Computed values

r²SCAN gives GeSe2S (Cc, No. 9) a volume per atom of 27.3 Å³/atom.
r²SCAN predicts that Ca3As2 (R-3c, No. 167) has a bulk modulus B0 of 40 GPa.